PbIn₂O₅ (Cmcm, #63) by r2SCAN -> electron effective mass 0.19 electron masses
BaPb2Se3 (Immm) by r2SCAN+rVV10 -> electron effective mass 0.24 electron masses
RbNTeO₃F₄ (P1̄, #2) by r2SCAN -> electron effective mass 7.90 electron masses
K₂Y₂NpO₆ (C2/m, #12) by r2SCAN -> electron effective mass 10.00 electron masses